Simulation summary

According to r²SCAN+U, monoclinic Li2FeP4O12 (Pc, no. 7) (remark: the magnetic order is undecided) has a net spin moment of 0.00 μB per atom. According to r²SCAN+U, orthorhombic MgCo2O3 (Immm, no. 71) has a net spin moment of 0.00 μB per atom. At the DFT-r2SCAN level, trigonal TaW2N5 (P3m1, no. 156) shows a net spin moment of 0.00 μB per atom. At the r²SCAN+rVV10 level, orthorhombic La4AsO2 (Pnma, no. 62) (remark: the magnetic order is undecided) shows a net spin moment of 0.00 μB per atom. According to DFT-r2SCAN, hexagonal Pt4Ge5 (P6_3/mmc, no. 194) has a net spin moment of 0.00 μB per atom. According to DFT-PBEsol, tetragonal CoPd7As2 (I4/mmm, no. 139) has a net spin moment of 0.00 μB per atom. According to r²SCAN+rVV10, hexagonal NiO (P6_3/mmc, no. 194) has a net spin moment of 0.00 μB per atom. According to r²SCAN+rVV10, monoclinic Zn2Sc2S5 (P2_1/c, no. 14) has a net spin moment of 0.00 μB per atom. At the DFT-r2SCAN level, BaCaSn2Sb4 (P4/mcc) shows a net spin moment of 0.00 μB per atom. According to DFT-r2SCAN, monoclinic InNbO3 (C2/m, no. 12) has a net spin moment of 0.00 μB per atom. According to r²SCAN+rVV10, MgHgZn2Te4 (I-4) has a net spin moment of 0.00 μB per atom. At the r²SCAN+rVV10 level, orthorhombic BiCd2Mn2InTe4 (Imm2, no. 44) shows a net spin moment of 0.00 μB per atom. According to r²SCANh, rhombohedral NiCoO3 (R3, no. 146) has a net spin moment of 0.20 μB per atom. According to DFT-r2SCAN, orthorhombic Sc4Co3NiIn2 (Amm2, no. 38) (remark: the magnetic order is undecided) has a net spin moment of 0.00 μB per atom. According to DFT-r2SCAN, triclinic LiSi3BO8 (P-1, no. 2) has a net spin moment of 0.00 μB per atom. According to r²SCAN+D4, orthorhombic S (Pnnm, no. 58) has a net spin moment of 0.00 μB per atom. According to DFT-r2SCAN, orthorhombic VSn4 (Cmmm, no. 65) has a net spin moment of 0.00 μB per atom. According to r²SCAN+U, hexagonal CuO (P6_222, no. 180) has a net spin moment of 0.00 μB per atom. According to r²SCAN+U, monoclinic Cu2CoScO5 (P2_1, no. 4) has a net spin moment of 0.00 μB per atom. At the DFT-HSE06 level, orthorhombic HfB4O8 (Pnma, no. 62) shows a net spin moment of 0.00 μB per atom. According to DFT-r2SCAN, triclinic ZnScNb2N5 (P-1, no. 2) has a net spin moment of 0.00 μB per atom. According to r²SCAN+rVV10, pyrite-type SiN2 has a net spin moment of 0.00 μB per atom. According to DFT-r2SCAN, tetragonal CaPd4Si2 (P4_2/mnm, no. 136) has a net spin moment of 0.00 μB per atom. At the r²SCAN+rVV10 level, triclinic Sc2WTe5 (P-1, no. 2) shows a net spin moment of 0.00 μB per atom. At the r²SCAN+rVV10 level, monoclinic Rh2SbTe6 (Pm, no. 6) shows a net spin moment of 0.00 μB per atom. According to DFT-r2SCAN, monoclinic BaLa5Ir3 (P2_1/m, no. 11) (remark: the magnetic order is undecided) has a net spin moment of 0.00 μB per atom. According to DFT-r2SCAN, MgPt3O6 (Cmmm) has a net spin moment of 0.00 μB per atom. At the DFT-r2SCAN level, Sc2Mo3Si4 (Pnma) shows a net spin moment of 0.00 μB per atom. According to r²SCAN+rVV10, TiSn3Sb5 (C2/m) (remark: the magnetic order is undecided) has a net spin moment of 0.00 μB per atom. According to DFT-r2SCAN, monoclinic K3SnTe3 (C2/m, no. 12) has a net spin moment of 0.00 μB per atom. According to DFT-r2SCAN, ScRuSn2 (Pnnm) has a net spin moment of 0.00 μB per atom. According to r²SCAN+U, orthorhombic Ti2RuO6 (Pmn2_1, no. 31) has a net spin moment of 0.00 μB per atom.